## rock-salt lanthanum arsenide, -1.2% biaxial strain in the (001) plane
PBE+D3(BJ) results
remark: without LO-TO splitting
highest zone-center phonon frequency: 151 cm⁻¹

## cubic BaZrO3 (space group Pm-3m), at 4 GPa
hybrid DFT (HSE06) results
calculated band gap: 4.8 eV
observed: BaZrO3 (cubic perovskite, Pm-3m) at ambient pressure: band gap 5.3 eV

## sodium niobate (NaNbO3) (space group R3c, no. 161)
DFT-PBE results
transverse speed of sound in a polycrystal: 3.135 km/s
elastic Debye temperature: 452.2 K

## MgLaYO4 (space group I4mm), at 4 GPa
DFT-PBEsol results
mean electron effective mass: 0.52 electron masses

## Hf3Zr2C2N3 (space group R3m, no. 160), -0.8% biaxial strain in the (0001) plane
DFT-PBE results
strain normal to the (0001) plane: 0.507 %

## Mg2GeSiO6 (space group R3, no. 146), -1.2% biaxial strain in the (0001) plane
rigid-ion Morse (force field) results
energy relative to the unstrained cell: 4.352 meV/atom
mean in-plane stress, positive in tension: -6.185 GPa

## ordered W0.5Mo0.5N (space group P63/mmc, no. 194), +0.8% biaxial strain in the (0001) plane
PET-MAD-S 1.6 (machine-learned potential) results
volume: 10 Å³ per atom

## W2MoReS8 (space group P-6m2)
r²SCAN+D3(BJ) results
volume: 18 Å³ per atom

## Li2FeCoP2 (space group P-4m2), +0.5% biaxial strain in the (001) plane
DFT-PBE results
lattice constant a: 3.692 Å
lattice constant c: 5.819 Å
density: 3.991 g/cm³
mean distance to the nearest neighbour: 2.342 Å
shortest distance from Li to its first shell of neighbours: 2.594 Å
longest distance from Li to its first shell of neighbours: 2.723 Å

## ordered Ge0.25Sn0.75O (space group P4mm, no. 99)
r²SCAN+rVV10 results
volume: 16 Å³ per atom

## CoPt3Ni2Cu6 (space group Pmm2, no. 25), -1.2% biaxial strain in the (100) plane
DFT-PBEsol results
lattice constant a: 2.659 Å
lattice constant b: 12.56 Å
lattice constant c: 4.331 Å
density: 13.12 g/cm³
mean distance to the nearest neighbour: 2.516 Å
shortest distance from Ni to its first shell of neighbours: 2.515 Å

## Ga2Al2N3As (space group Pm, no. 6), -1% uniaxial strain along [100]
PET-OMAD-S (machine-learned potential) results
energy relative to the unstrained cell: 0.815 meV/atom
uniaxial stress, positive in tension: -2.042 GPa

## CaAl2HfO6 (space group R32)
DFT (r2SCAN) results
calculated band gap: 4.6 eV

## TiCoPt3Si10 (space group R3m, no. 160)
vdW-DF results
remark: doubtful: it includes the strain energy of another functional's geometry
formation energy: -0.2 eV per atom

## Al4PN3 (space group P-43m, no. 215)
DFT-PBEsol results
bulk modulus: 155 GPa

## ordered HfSe0.25S1.75, two-dimensional (2D) nanosheet
DFT (r2SCAN) results
calculated band gap: 1.4 eV

## Ni3SnPbS2 (space group R-3m, no. 166), +3% biaxial strain in the (0001) plane
PET-MAD-S 1.6 (machine-learned potential) results
volume: 18 Å³ per atom

## SiGe (space group P-3m1)
DFT-PBE results
elastic constant C44: 43.27 GPa

## CuBiNF (space group P3m1, no. 156)
PET-MAD-S 1.6 (machine-learned potential) results
volume: 17 Å³ per atom

## Pd4Au3Ag (space group C2/m, no. 12), -1.5% biaxial strain in the (100) plane
DFT-PBE results
remark: doubtful
energy relative to the unstrained cell: 4.145 meV/atom

## YGa2 (space group P6/mmm), -1.5% uniaxial strain along [0001]
DFT-PBEsol results
density of states within about 0.2 eV of the Fermi level: 0.449 states/eV per atom
mean Fermi velocity: 5.994 10⁵ m/s
energy relative to the unstrained cell: 1.472 meV/atom

## TaGa3 (space group I4/mmm), +2% biaxial strain in the (001) plane
DFT-PBE results
density of states within about 0.2 eV of the Fermi level: 0.232 states/eV per atom
energy relative to the unstrained cell: 12.11 meV/atom
mean in-plane stress, positive in tension: 5.084 GPa

## TiVFe2 (space group P4/mmm), +3.6% uniaxial strain along [001], other dimensions held
DFT (LDA) results
density of states within about 0.2 eV of the Fermi level: 1.060 states/eV per atom
mean Fermi velocity: 2.200 10⁵ m/s
spin polarisation near the Fermi level: 39.47 %
largest spin moment on one atom: 0.404 μB

## Ba2Sc2CAs2 (space group P-6m2, no. 187)
SevenNet-l3i5 (machine-learned potential) results
remark: without LO-TO splitting
highest zone-center phonon frequency: 460 cm⁻¹

## Zr7Nb2 (space group P-6m2), on the lattice of Ti7Nb2
DFT (r2SCAN) results
density of states within about 0.2 eV of the Fermi level: 1.007 states/eV per atom

## niobium disulfide (NbS2) (space group P63/mmc, no. 194)
r²SCAN+rVV10 results
formation energy: -1.2 eV per atom
observed: NbS2 (phase not stated): formation enthalpy -356 kJ/mol (298.15 K)

## Mg4PbSi (space group R3m, no. 160)
r²SCAN+rVV10 results
density of states within about 0.2 eV of the Fermi level: 0.304 states/eV per atom

## VMoN2 (space group P63/mmc, no. 194)
DFT-PBE results
formation energy: -0.8 eV per atom

## Ga4TeSeS2 (space group P3m1, no. 156)
hybrid DFT (HSE06) results
calculated band gap: 0.8 eV

## NbNO (space group I41md, no. 109), at 8 GPa
GLLB-SC results
hole mass (harmonic mean over directions): 0.646 m_e

## PbSnS2 (space group R-3m, no. 166), on the lattice of PbSnSe2
DFT-PBEsol results
remark: without LO-TO splitting
highest zone-center phonon frequency: 203 cm⁻¹

## Cu2SiO4 (space group I41/amd), -1.5% uniaxial strain along [001]
DFT-PBEsol results
net magnetic moment: 0.3 μB per atom